Computed values

compound	system	functional	remark	result
GeH(SiH3)F–H in an aqueous environment	before reaction begins at the bond denoted by the dash	ωB97M-V/SMD//B3LYP-D4	-	Ge-H Wiberg bond order (bond to the leaving group) 0.94; central Ge atomic charge (IAO) 0.73 e; IAO charge on the leaving H -0.09 e; HOMO energy -10.237 eV; lowest unoccupied molecular orbital (LUMO) energy (state may be diffuse) 0.957 eV
second transition state in the aqueous oxidation of the Ge-H bond of Ge(SiH3)2F-H (a cluster model of SiGe) by HO2⁻	3 further explicit waters, etchant at 1 mol/L, multistep oxidation; at this point: Ge-O forms, H-O forms, Ge-H breaks, O-O breaks and H transfer	ωB97M-V/SMD//B3LYP-D4	probably too high, as this functional overestimates saddles with a long O-O bond	Ge-H Wiberg bond order (bond to the leaving group) 0.57; central Ge atomic charge (IAO) 0.67 e; IAO charge on the leaving H -0.01 e
the transition state in the aqueous oxidation of the Ge-H bond of GeH(GeH3)2-H (a cluster model of germanium) by H2O2 with F⁻	3 further explicit waters, etchant at 1 mol/L, its parts already together, one-step oxidation; at this point: Ge-O forms, H-O forms, Ge-H breaks, O-O breaks and H transfer	ωB97M-V/SMD//B3LYP-D4	probably too high, as this functional overestimates saddles with a long O-O bond	Ge-H Wiberg bond order (bond to the leaving group) 0.62; central Ge atomic charge (IAO) 0.19 e; IAO charge on the leaving H 0.05 e; Ge-O Wiberg bond order (forming bond) 0.13
first transition state in the aqueous oxidation of the Ge-H bond of Ge(GeH3)2F-H (a cluster model of germanium) by H2O2	3 further explicit waters, etchant at 1 mol/L, multistep oxidation; at this point: Ge-O forms and 2 H transfers	ωB97M-V/SMD//B3LYP-D4	-	Ge-H Wiberg bond order (bond to the leaving group) 0.92; central Ge atomic charge (IAO) 0.57 e; IAO charge on the leaving H -0.10 e; Ge-O Wiberg bond order (forming bond) 0.42
transition state in the aqueous oxidation of the Ge-H bond of Ge(GeH3)3-H (a cluster model of germanium) by H2O2	3 further explicit waters, etchant at 1 mol/L, one-step oxidation; at this point: Ge-O forms, H-O forms, Ge-H breaks, O-O breaks and 4 H transfers	ωB97M-V/SMD//B3LYP-D4	probably too high, as this functional overestimates saddles with a long O-O bond	Ge-H Wiberg bond order (bond to the leaving group) 0.63; central Ge atomic charge (IAO) 0.06 e; IAO charge on the leaving H 0.05 e; Ge-O Wiberg bond order (forming bond) 0.12
intermediate in the aqueous oxidation of the Ge-H bond of Ge(SiH3)2F-H (a cluster model of SiGe) by HO2⁻	3 further explicit waters, etchant at 1 mol/L, multistep oxidation; at this point: adduct	ωB97M-V/SMD//B3LYP-D4	-	Ge-H Wiberg bond order (bond to the leaving group) 0.92; central Ge atomic charge (IAO) 0.51 e; IAO charge on the leaving H -0.10 e; Wiberg bond index of the newly formed Ge–O bond 0.46
transition state in the aqueous cleavage of the Ge-H bond of Ge(SiH3)2(OH)-H (a cluster model of SiGe) by water	3 further explicit waters, in pure water, direct path with no adduct; at this point: Ge-O forms, Ge-H breaks and 2 H transfers	ωB97M-V/SMD//B3LYP-D4	-	Ge-H Wiberg bond order (bond to the leaving group) 0.21; central Ge atomic charge (IAO) 0.74 e; IAO charge on the leaving H -0.34 e; Ge-O Wiberg bond order (forming bond) 0.58
intermediate in the aqueous cleavage of the Ge-H bond of Ge(SiH3)F2-H (a cluster model of SiGe) by HF	3 further explicit waters, etchant at 1 mol/L, associative path; at this point: adduct	ωB97M-V/SMD//B3LYP-D4	-	Ge-H Wiberg bond order (bond to the leaving group) 0.91; central Ge atomic charge (IAO) 1.12 e; IAO charge on the leaving H -0.10 e
transition state in the aqueous cleavage of the Ge-H bond of GeH(SiH3)2-H (a cluster model of SiGe) by OH⁻	3 further explicit waters, etchant at 1 mol/L, direct path with no adduct; at this point: Ge-O forms, Ge-H breaks and H transfer	ωB97M-V/SMD//B3LYP-D4	-	Ge-H Wiberg bond order (bond to the leaving group) 0.17; central Ge atomic charge (IAO) 0.43 e; IAO charge on the leaving H -0.34 e; Ge-O Wiberg bond order (forming bond) 0.60
Ge(GeH3)2(SiH3)–H in an aqueous environment	before reaction begins at the bond denoted by the dash	ωB97M-V/SMD//B3LYP-D4	-	Ge-H Wiberg bond order (bond to the leaving group) 0.96; central Ge atomic charge (IAO) -0.03 e; IAO charge on the leaving H -0.06 e; HOMO energy -9.323 eV; lowest unoccupied molecular orbital (LUMO) energy (state may be diffuse) 1.135 eV
transition state in the aqueous cleavage of the Ge-H bond of Ge(GeH3)3-H (a cluster model of germanium) by HF2⁻	3 further explicit waters, etchant at 1 mol/L, direct path with no adduct; at this point: Ge-F forms, Ge-H breaks and H transfer	ωB97M-V/SMD//B3LYP-D4	-	Ge-H Wiberg bond order (bond to the leaving group) 0.33; central Ge atomic charge (IAO) 0.33 e; IAO charge on the leaving H -0.26 e; Ge-F Wiberg bond order (forming bond) 0.34
the transition state in the aqueous oxidation of the Ge-H bond of GeH(SiH3)(OH)-H (a cluster model of SiGe) by H2O2	3 further explicit waters, etchant at 1 mol/L, one-step oxidation; at this point: Ge-O forms, H-O forms, Ge-H breaks, O-O breaks and 4 H transfers	ωB97M-V/SMD//B3LYP-D4	probably too high, as this functional overestimates saddles with a long O-O bond	Ge-H Wiberg bond order (bond to the leaving group) 0.59; central Ge atomic charge (IAO) 0.72 e; IAO charge on the leaving H 0.02 e; Ge-O Wiberg bond order (forming bond) 0.12
first transition state in the aqueous cleavage of the Ge-H bond of GeH(GeH3)2-H (a cluster model of germanium) by water (helped by ethylenediamine)	3 further explicit waters, etchant at 1 mol/L, associative path; at this point: Ge-O forms	ωB97M-V/SMD//B3LYP-D4	-	Ge-H Wiberg bond order (bond to the leaving group) 0.94; central Ge atomic charge (IAO) 0.31 e; IAO charge on the leaving H -0.10 e; Ge-O Wiberg bond order (forming bond) 0.22
transition state in the aqueous oxidation of the Ge-H bond of GeH(GeH3)2-H (a cluster model of germanium) by H2O2 with HCl	3 further explicit waters, etchant at 1 mol/L, its parts already together, one-step oxidation; at this point: Ge-O forms, H-O forms, Ge-H breaks and O-O breaks	ωB97M-V/SMD//B3LYP-D4	-	Ge-H Wiberg bond order (bond to the leaving group) 0.71; central Ge atomic charge (IAO) 0.20 e; IAO charge on the leaving H -0.01 e; Ge-O Wiberg bond order (forming bond) 0.10
the second transition state in the aqueous oxidation of the Ge-H bond of Ge(OH)3-H by peracetic acid	3 further explicit waters, etchant at 1 mol/L, multistep oxidation; at this point: H-O forms, Ge-H breaks and O-O breaks	ωB97M-V/SMD//B3LYP-D4	probably too high, as this functional overestimates saddles with a long O-O bond	Ge-H Wiberg bond order (bond to the leaving group) 0.55; central Ge atomic charge (IAO) 1.55 e; IAO charge on the leaving H -0.02 e
second transition state in the aqueous oxidation of the Ge-H bond of Ge(OH)3-H by H2O2	3 further explicit waters, etchant at 1 mol/L, multistep oxidation; at this point: H-O forms, Ge-H breaks and O-O breaks	ωB97M-V/SMD//B3LYP-D4	probably too high, as this functional overestimates saddles with a long O-O bond	Ge-H Wiberg bond order (bond to the leaving group) 0.61; central Ge atomic charge (IAO) 1.53 e; IAO charge on the leaving H -0.06 e
first intermediate in the aqueous cleavage of the Ge-H bond of Ge(SiH3)F2-H (a cluster model of SiGe) by HF2⁻	3 further explicit waters, etchant at 1 mol/L, associative path; at this point: adduct	ωB97M-V/SMD//B3LYP-D4	-	Ge-H Wiberg bond order (bond to the leaving group) 0.90; central Ge atomic charge (IAO) 1.10 e; IAO charge on the leaving H -0.11 e
second transition state in the aqueous oxidation of the Ge-H bond of GeH(SiH3)F-H (a cluster model of SiGe) by H2O2	3 further explicit waters, etchant at 1 mol/L, multistep oxidation; at this point: H-O forms, Ge-H breaks and O-O breaks	ωB97M-V/SMD//B3LYP-D4	probably too high, as this functional overestimates saddles with a long O-O bond	Ge-H Wiberg bond order (bond to the leaving group) 0.66; central Ge atomic charge (IAO) 0.81 e; IAO charge on the leaving H -0.04 e
intermediate in the aqueous oxidation of the Ge-H bond of Ge(SiH3)2F-H (a cluster model of SiGe) by H2O2	3 further explicit waters, etchant at 1 mol/L, multistep oxidation; at this point: adduct	ωB97M-V/SMD//B3LYP-D4	-	Ge-H Wiberg bond order (bond to the leaving group) 0.92; central Ge atomic charge (IAO) 0.50 e; IAO charge on the leaving H -0.09 e; Wiberg bond index of the newly formed Ge–O bond 0.46
second transition state in the aqueous cleavage of the Ge-H bond of GeH(SiH3)F-H (a cluster model of SiGe) by HF	3 further explicit waters, etchant at 1 mol/L, associative path; at this point: Ge-H breaks and 2 H transfers	ωB97M-V/SMD//B3LYP-D4	-	Ge-H Wiberg bond order (bond to the leaving group) 0.41; central Ge atomic charge (IAO) 0.96 e; IAO charge on the leaving H -0.24 e
the transition state in the aqueous cleavage of the Ge-H bond of GeH(GeH3)2-H (a cluster model of germanium) by HF2⁻	3 further explicit waters, etchant at 1 mol/L, direct path with no adduct; at this point: Ge-F forms, Ge-H breaks and H transfer	ωB97M-V/SMD//B3LYP-D4	-	Ge-H Wiberg bond order (bond to the leaving group) 0.33; central Ge atomic charge (IAO) 0.45 e; IAO charge on the leaving H -0.25 e; Ge-F Wiberg bond order (forming bond) 0.35